Formula; Symmetry; Case; Theory; Result
gamma′-GaSe; R-3m, No. 166; -4.5% equibiaxial strain in (0001), other strain components zero; PBEsol+D3; "E_strained − E_unstrained 41.89 meV per atom; direction-averaged in-plane stress σip (positive for tension) -6.795 GPa"
wurtzite BeS; P63mc; -0.75% biaxial strain in the (11-20) plane; DFT-PBEsol; "E_strained − E_unstrained 1.274 meV per atom; direction-averaged in-plane stress σip (positive for tension) -1.679 GPa"
BN; F-43m; +0.8% biaxial strain in the (110) plane; GFN1-xTB (tight binding); "E_strained − E_unstrained 2.321 meV per atom; direction-averaged in-plane stress σip (positive for tension) 7.812 GPa"
monoclinic AcLaTl2Se2S2; P2/m, No. 10; +1.5% [010]/[100] shear strain; DFT-r2SCAN; "E_strained − E_unstrained 0.550 meV per atom; shear stress component 0.367 GPa"
Mg3ZnO4; Pm-3m; -1% biaxial strain in the (001) plane; DFT-r2SCAN; "E_strained − E_unstrained 2.140 meV per atom; direction-averaged in-plane stress σip (positive for tension) -3.523 GPa"
GeS2; P3121; -0.75% biaxial strain in the (0001) plane; optB88-vdW; "E_strained − E_unstrained 0.574 meV per atom; direction-averaged in-plane stress σip (positive for tension) -0.531 GPa"
monoclinic ordered PbS0.25Te0.75; C2/m, No. 12; under uniaxial strain of +1.5% in the [010] direction, other dimensions fixed; MACE-MPA-0 (machine-learned potential); "E_strained − E_unstrained 1.504 meV per atom; σ_uniaxial (tensile > 0) 0.955 GPa"
Ca2V2O7; P-1; -1.5% uniaxial strain along [010]; DFT-r2SCAN; "E_strained − E_unstrained 1.036 meV per atom; σ_uniaxial (tensile > 0) -1.743 GPa"
Pb4SSe2Te; R3m; +3% biaxial strain in the (11-20) plane; vdW-DF-C09; "E_strained − E_unstrained 15.18 meV per atom; direction-averaged in-plane stress σip (positive for tension) 2.439 GPa"
rhombohedral ordered Cd0.5Zn0.5S0.75Te0.25; R3m, No. 160; -3% equibiaxial strain in (0001), other strain components zero; DFT-PBEsol; "E_strained − E_unstrained 18.47 meV per atom; direction-averaged in-plane stress σip (positive for tension) -4.413 GPa"
tetragonal LiHg2AlSe4; I-4, No. 82; +1% (110) biaxial strain; DFT-r2SCAN; "E_strained − E_unstrained 1.301 meV per atom; direction-averaged in-plane stress σip (positive for tension) 0.793 GPa"
Ga2O3; R3m; -1.5% biaxial strain in the (0001) plane; optB88-vdW; "E_strained − E_unstrained 6.553 meV per atom; direction-averaged in-plane stress σip (positive for tension) -6.640 GPa"